{"compound": "gaseous SeH(tBu)⁻", "system": "doublet, in loosely held pieces, anion of: (tert-butyl)hydridoselenium", "method": "ωB97X-D3(BJ)", "remark": "the ion is at best metastable", "zero point energy (ZPE) [eV]": 3.365}
{"compound": "elementary step SiH(CH3)2* + * → SiHCH3* + CH3* on Cu(111)", "method": "RPBE//rev-vdW-DF2", "E_a from the adsorbed reactant [eV]": 1.44}
{"compound": "p(2×2) asymmetric-dimer structure of clean Si(100)", "system": "GeCl4 adsorbed, 1.18 nm² cell", "method": "r²SCAN+rVV10", "remark": "a lower, reacted state exists", "ΔE_ads for the molecularly adsorbed state (negative = stable) [eV]": -0.45}
{"compound": "cubic Rh", "space_group": "Fm-3m, #225", "system": "ledge along [011] on the (100)-oriented surface, unreconstructed, one layer high, from the vicinal (11 -1 1) surface with terraces 14.7 Å wide, for the Rh atom with 7 neighbours within 3.20 Å", "method": "DFT (PBEsol)", "outward relaxation perpendicular to the vicinal surface relative to the bulk-terminated position [angstrom]": -0.14, "mean bond-length relaxation (d − d_bulk)/d_bulk [%]": -1.9, "occupied d-band center relative to the Fermi level [eV]": -2.30}
{"compound": "the reactant complex of the gas-phase oxidative addition Ir(acac) + H2O → IrH(acac)(OH)", "system": "singlet; acac: acetylacetonate", "method": "PW6B95-D3(BJ)//ωB97X-D3(BJ)", "remark": "not checked against measurements", "ΔH(298 K) relative to separated reactants [kJ/mol]": -104.2}
{"compound": "lutetium-doped wurtzite Ga0.75Sc0.25N (16.7% of cation sites)", "system": "stress-free, one quasi-random Ga28Sc12Lu8N48 cell, single domain", "method": "HSE06 hybrid DFT", "remark": "the same calculation in r2SCAN+rVV10 missed its lab check", "piezoelectric charge coefficient (d33) [pm/V]": 22.1, "piezoelectric charge coefficient (d31) [pm/V]": -8.2, "piezoelectric charge coefficient (d15) [pm/V]": -2.9, "clamped-film piezoelectric coefficient d33,f along c [pm/V]": 11.50}
{"compound": "a free-standing (011) film of 8 cation layers cut from monoclinic (P21/c) Hf0.5Zr0.5O2", "system": "Hf and Zr in alternate planes, at -1.5% biaxial strain, bare", "method": "r²SCAN+rVV10", "remark": "not checked against measurements", "CN_eff (cation layer 7 from the higher-E_vac side)": 6.1, "CN_eff (cation layer 8 from the higher-E_vac side)": 5.1}
{"compound": "Ru(0001) (clean surface)", "system": "reaction HfCp(NMe2)3 → Hf(C5H5)(NMe2)2* + NMe2* (HfCp(NMe2)3 = (cyclopentadienyl)tris(dimethylamido)hafnium) at a full inhibitor layer of 2,2,6,6-tetramethyl-3,5-heptanedione (enol) (bound by Hthd → C11H19O2* + ½ H2; 1.9 per nm²), 1.57 nm² cell, gas at 10 Pa", "method": "transition-state theory on rev-vdW-DF2//r²SCAN+rVV10", "remark": "not checked against measurements; from a constrained structure, not a true saddle; the final products' energy is unknown; the inhibitors move aside, over an unknown barrier; with estimated vibrations", "log₁₀ of the net reaction rate per surface site (s⁻¹) at 150 °C, side reactions ignored": -54.4, "log₁₀ of the net reaction rate per surface site (s⁻¹) at 250 °C, side reactions ignored": -45.3, "log₁₀ of the net reaction rate per surface site (s⁻¹) at 350 °C, side reactions ignored": -39.1}
{"compound": "P42/nmc tetragonal modification of Hf0.5Zr0.5O2", "system": "clamped to the polar phase's (111) plane at 0% biaxial strain, in its own lowest orientation, one quasi-random Hf16Zr16O64 cell", "method": "DFT-LDA", "remark": "not checked against measurements", "shortest pseudocubic lattice parameter [angstrom]": 5.016, "second-longest pseudocubic lattice parameter [angstrom]": 5.018, "largest of the three pseudocubic cell lengths [angstrom]": 5.123}
{"compound": "TiN", "space_group": "Fm-3m", "system": "Au migration by the vacancy mechanism, on N's site, paired with a vacancy of N, rich limits set by the pure elements or spontaneous vacancies, ignoring other compounds", "method": "RPBE on r²SCAN geometries", "remark": "the same calculation in r2SCAN missed its lab check; diffusion in real samples may be far faster", "Q with thermal equilibrium vacancies (Ti-rich limit) [eV]": 3.05, "Q with thermal equilibrium vacancies (N-rich limit) [eV]": 4.82}
{"compound": "gas-phase dissociation Ta(NEt2)3⁻ → Ta(NEt2)2⁻ + NEt2", "method": "ωB97M-V//ωB97X-D3(BJ)", "remark": "not checked against measurements; a ground state's spin is unsure; more diffuse functions might bind the anion more; the ion is at best metastable", "ΔE of dissociation at 0 K [eV]": 3.40}
{"compound": "Ti_5 cluster on the clean ZrN(100) surface", "system": "unreacted with the surface", "method": "r²SCAN+rVV10", "remark": "this method missed its lab check", "energy of the heaped or upright form less the flat-lying form [eV]": 0.25}